First-principles data

[DFT-PBE] SrPdIn2 in Cmcm: density ρ = 6.94 g cm⁻³, energy above the lowest-energy combination of other phases = -46 meV per atom, cohesive energy = 3.09 eV/atom, Fermi-level density of states = 0.47 per eV per atom
[r2SCAN+D4] BiF5 in P4/nbm, tetragonal: density ρ = 7.69 g cm⁻³, energy above the lowest-energy combination of other phases = 236 meV per atom, Fermi-level density of states = 0.14 per eV per atom; vs experimental value: BiF5 (I4/m): density 5.55 g/cm³ (298 K)
[r2SCAN+U] NiEr2BaO5 in Immm, orthorhombic: density ρ = 8.44 g cm⁻³, energy above the lowest-energy combination of other phases = 12 meV per atom
[DFT-PBE] CaGe2F6 in Pmn2_1, orthorhombic: density ρ = 2.33 g cm⁻³, cohesive energy = 4.54 eV/atom
[DFT-r2SCAN] YTl3F6 in P2_1/c, monoclinic: density ρ = 6.64 g cm⁻³, energy above the lowest-energy combination of other phases = 48 meV per atom, cohesive energy = 4.45 eV/atom
[r2SCAN+U+rVV10] TcVBr6 in R-3, rhombohedral: density ρ = 5.10 g cm⁻³, energy above the lowest-energy combination of other phases = 87 meV per atom
[r2SCAN+U] Cr2F5 in C2/m, monoclinic: density ρ = 3.27 g cm⁻³, energy above the lowest-energy combination of other phases = 52 meV per atom
[DFT-r2SCAN] K2Cu2TeO6 in C2/m: density ρ = 4.53 g cm⁻³, energy above the lowest-energy combination of other phases = 13 meV per atom, cohesive energy = 3.87 eV/atom
[DFT-r2SCAN] HfTaOs6B in P4/mmm: density ρ = 19.49 g cm⁻³, energy above the lowest-energy combination of other phases = 149 meV per atom, cohesive energy = 7.94 eV/atom, Fermi-level density of states = 0.91 per eV per atom
[DFT-PBE] CuMnBaSb2 in I-4m2, tetragonal: density ρ = 6.36 g cm⁻³, energy above the lowest-energy combination of other phases = 61 meV per atom, cohesive energy = 3.34 eV/atom, Fermi-level density of states = 0.28 per eV per atom
[r2SCAN+U] TiScMnO4 in Cmc2_1, orthorhombic: density ρ = 4.66 g cm⁻³, energy above the lowest-energy combination of other phases = 61 meV per atom
[DFT-r2SCAN] Mo3InSe3 in P6_3/m, hexagonal: density ρ = 6.66 g cm⁻³, energy above the lowest-energy combination of other phases = -4 meV per atom, cohesive energy = 4.36 eV/atom
[r2SCAN+U] GaNiNaF6 in P-31c, trigonal: density ρ = 3.96 g cm⁻³, energy above the lowest-energy combination of other phases = 0 meV per atom
[DFT-r2SCAN] Cr2La2O3Se2 in I4/mmm, tetragonal: density ρ = 6.19 g cm⁻³, energy above the lowest-energy combination of other phases = 57 meV per atom, cohesive energy = 5.62 eV/atom
[DFT-r2SCAN] Sr3Pt17Au5 in R-3m: density ρ = 16.27 g cm⁻³, energy above the lowest-energy combination of other phases = 66 meV per atom, cohesive energy = 5.13 eV/atom, Fermi-level density of states = 0.56 per eV per atom
[DFT-r2SCAN] Y6PoO12 in R-3, rhombohedral: density ρ = 5.86 g cm⁻³, energy above the lowest-energy combination of other phases = -50 meV per atom, cohesive energy = 6.50 eV/atom